Calculated properties

Compound  Space group  Case  Functional  Remark  Result
zinc-blende carborundum  -  Al_Si–C_Si, in its lowest form at each charge  hybrid DFT (HSE06)  not checked against measurements  lowest diagonal component of the elastic dipole tensor in its principal axes, for charge state +1 and a Fermi level at the valence band edge (positive if it swells the crystal) -7.9 eV; intermediate principal value of the elastic dipole tensor (positive = expansive) for charge state +1, Fermi level at the VBM -6.1 eV; largest principal value of the elastic dipole tensor in charge state +1 with the Fermi level at the VBM (positive for lattice expansion) 2.0 eV
amorphous In-Zn-O with In:Zn = 1:5  -  O atom (bonded to 2 In and 2 Zn; 3.27 Å from the defect) at an O vacancy holding one H (charge -1; as H on metal; the missing O was bonded to 4 Zn; nearest metals Zn at 1.7 Å, Zn at 1.8 Å, Zn at 1.9 Å, Zn at 2.1 Å and Zn at 3.2 Å)  LAK on r2SCAN geometries  such values missed their lab check; a learned potential made the glass; it may ionize in a larger cell; metals trap two of the electrons, and in HSE06 such forms are almost never as stable as charge +1; the sign means little, as η is near 1  oxygen-17 quadrupolar coupling C_Q 2.44 MHz
RhAl (CsCl prototype), Σ3 (111)[1-10] symmetric tilt grain boundary, Sn on Rh site  -  one solute atom per 0.61 nm²  DFT (PBEsol)  not checked against measurements; the fracture surfaces are metastable  Rice-Wang embrittlement energy per solute atom, signed negative for embrittlers and positive for cohesion enhancers, solute at its lowest-energy site on either fracture surface -2.66 eV
the reaction AlF2I* → AlF2* + I* on Al-terminated Ni2Al3(10-11)  -  -  optB88-vdW//rev-vdW-DF2  the same calculation in rev-vdW-DF2 missed its lab check  activation energy from the adsorbed reactant 0.27 eV; transition-state energy relative to the gas-phase reactant -2.52 eV
hydrogen interstitial (H_i) in the vicinity of the monolayer WSe2/a-HfO2 interface  -  0.3 Å into the monolayer WSe2 from interface 1, bonded to 1 O at charge +1, bonded to 1 Hf at charge -1  r2SCAN+rVV10  one site in one model; one charge is only metastable; the same calculation in HSE06 missed its lab check  Et − EV (+1/0, ML WSe2) 2.73 eV; Et − EV (0/-1, ML WSe2) -0.09 eV
hexagonal gallium(III) nitride  -  P_N–N_i, charge -1, C1 symmetry, local vibrational mode: the highest of 3 found about its light atoms, shared by the defect's P and N  PBEsol at r2SCAN's lattice  -  harmonic vibrational frequency 926 cm-1
Rh2Si  Pnma  Co2Si-type structure, axes b < a < c, in tension along [010], other stresses relaxed  DFT (r2SCAN)  -  true tensile stress at 1% strain 2.21 GPa; true tensile stress at 2.5% strain 5.40 GPa; true tensile stress at 5% strain 10.2 GPa; true tensile stress at 7.5% strain 13.8 GPa; true tensile stress at 10% strain 16.4 GPa
an adatom of Ag on free-standing monolayer InSe  -  -  r2SCAN+rVV10  -  preferred charge state when the Fermi level lies at the middle of the band gap 1 e